## AgAlCu₅Pt in #160, point defect Pb_Ag, 1 in every 4 substituted
MACE-MPA-0 (machine-learned potential) results
substitutional energy: 0.53 eV

## Al₂NY₆ in #225
r²SCAN+SOC results
calculated Eg: 0.00 eV

## (10-10)-oriented Cd₃S₂Se surface in #186, d_slab = 7.3 Å
GGA-PBEsol results
γ_surf: 0.34 J m-2

## (100)-oriented ordered Mg₀.₅Hg₀.₂₅Zn₀.₂₅S surface in #121, d_slab = 11.3 Å
GGA-PBEsol results
ionisation energy: 5.85 eV

## (010)-oriented Al₂Cu₄Ni surface in #8, d_slab = 8.9 Å
mTASK results
work function Φ: 4.19 eV

## IrNi in #141
WC results
density of electronic states g(E) within roughly 0.2 eV on either side of the Fermi level: 1.107 states/eV per atom
avg. Fermi velocity vF: 3.440 10⁵ m/s

## PdRh₃Y₄ in #123, neutral point defect V_Rh (site 1 of 3), calculated in a cell of 32 atoms
r²SCAN results
avg. 1NN radial relaxation around the defect (+ outward, − inward): -0.004 angstrom
maximum host-atom displacement Δr_max: 0.014 angstrom

## B₄O₇Sr in #31, point defect Ge_B (site 2 of 2), 1 in every 16 substituted
r²SCAN+rVV10 results
remark: doubtful: the cell isn't fully relaxed
substitutional energy: 5.96 eV